Simulation summary

## ZnPtSr (space group P4/nmm), (100) facet, d_slab = 8.7 Å
GAM results
remark: doubtful
density of states within about 0.2 eV of the Fermi level: 0.473 states/eV per atom

## Al2Ti (space group P63/mmc), (10-10) facet, d_slab = 8.8 Å
BEEF-vdW results
density of states within about 0.2 eV of the Fermi level: 0.737 states/eV per atom

## Cu2Ac2O5 (space group C2/m), (100) facet, d_slab = 12.7 Å
DFT (PBEsol) results
density of states within about 0.2 eV of the Fermi level: 0.237 states/eV per atom

## SnInZn2Ba (space group P4/nmm), (100) facet, d_slab = 4.6 Å
r²SCAN+SOC results
density of states within about 0.2 eV of the Fermi level: 0.562 states/eV per atom

## Ta4Ga2N (space group Pbam), (100) surface, 10.8 Å film
r²SCAN+SOC results
density of states within about 0.2 eV of the Fermi level: 0.572 states/eV per atom

## In3MgSr (space group I-4m2), (100) facet, d_slab = 7.0 Å
HISS results
remark: doubtful
density of states within about 0.2 eV of the Fermi level: 0.537 states/eV per atom

## Cr4Mo3 (space group I4/mmm), (110) facet, d_slab = 8.4 Å
HISS results
density of states within about 0.2 eV of the Fermi level: 0.566 states/eV per atom

## Co2NiSi3, (11-20) film, about 8 Å thick ({110} on the underlying cubic axes), with Mn for the outermost Co
HSE03+SOC results
density of states within about 0.2 eV of the Fermi level: 0.378 states/eV per atom